Simulation summary

crystal; theory; d(Te-C) to the leaving ligand in the reactant [Å]; overall Wiberg-Mayer bond order between the leaving ligand and the rest of the complex; relaxed force constant of the breaking bond [N/m]; Bader charge of the leaving ligand in the reactant [e]; electronic dissociation energy to frozen fragments [kJ mol⁻¹]
gas-phase reaction Te(tBu)2 → Te(tBu) + tBu; PBE0-D3(BJ); 2.193; 0.91; 172; -0.15; 247